{"formula": "Rb3Mo2Br9", "sg": "R3m", "xc": "r2SCAN+rVV10", "density [g/cm³]": 4.48, "energy above competing phases [meV/atom]": 10, "cohesive energy [eV/atom]": 3.33}
{"formula": "SrMnOS", "sg": "P63mc", "xc": "r2SCAN meta-GGA", "volume [Å³/atom]": 19.8}
{"formula": "TiIn2", "sg": "Pbam", "xc": "r2SCAN meta-GGA", "density [g/cm³]": 7.40, "energy above competing phases [meV/atom]": 100, "cohesive energy [eV/atom]": 3.31, "states at Fermi level [per eV per atom]": 0.51}
{"formula": "SbOF", "sg": "P212121", "xc": "DFT (PBE)", "density [g/cm³]": 4.47, "energy above competing phases [meV/atom]": 30, "cohesive energy [eV/atom]": 4.07}
{"formula": "Si3As4O12", "sg": "R3", "xc": "DFT (PBE)", "density [g/cm³]": 1.94, "energy above competing phases [meV/atom]": 38, "cohesive energy [eV/atom]": 5.23}
{"formula": "TaV4C4", "sg": "I4/m", "xc": "the learned potential PET-OMATPES, at its own relaxed structure and not DFT's", "volume in a learned potential, at its own relaxed structure [Å³ per atom]": 10.36, "formation energy in a learned potential, at its own relaxed structures [eV per atom]": -0.576, "energy above rivals in a learned potential, at its own relaxed structures [meV per atom]": 65}
{"formula": "YOs2", "sg": "Fd-3m", "case": "(111) surface", "xc": "r2SCAN meta-GGA", "surface energy [J/m2]": 2.13}
{"formula": "ZrW8Al", "sg": "R-3m", "case": "without spin polarization", "xc": "DFT (PBE)", "energy of formation [eV/atom]": 0.03}
{"formula": "ordered Zr1.5Ti0.5Pt", "sg": "Fd-3m", "xc": "r2SCAN meta-GGA", "volume [Å³/atom]": 19.3}
{"formula": "RbAlF4", "sg": "P4/mbm", "xc": "r2SCAN meta-GGA", "net moment [μB/atom]": 0.00}
{"formula": "Co2Si3", "sg": "P-4c2", "xc": "r2SCAN meta-GGA", "largest atomic moment [μB]": 0.51, "magnetisation [T]": 0.19, "size of the spin polarisation at Fermi level [%]": 19, "lead of parallel spins over the best other order [meV per magnetic atom]": 10}
{"formula": "Mg3SbN", "sg": "Pm-3m", "xc": "r2SCAN meta-GGA", "strongest infrared line [cm⁻¹]": 458, "strength of the strongest infrared line [km/mol per formula unit]": 2907, "strength per volume of all the infrared lines [km/mol per Å³]": 62.61, "share of the strongest infrared line in the strength of all [%]": 57, "highest vibration at Γ, without the longitudinal shift [cm⁻¹]": 458}
{"formula": "Mn4AuZn", "sg": "P4/mmm", "xc": "r2SCAN meta-GGA", "net moment [μB/atom]": 0.00}
{"formula": "β1-Mg3In", "xc": "r2SCAN meta-GGA", "net moment [μB/atom]": 0.00}
{"formula": "Mn4As2Te", "sg": "R3m", "xc": "r2SCAN+rVV10", "volume [Å³/atom]": 21.2}
{"formula": "Na3CrCl6", "sg": "P-31c", "xc": "r2SCAN+U", "remark": "the magnetic order is undecided", "net moment [μB/atom]": 0.30}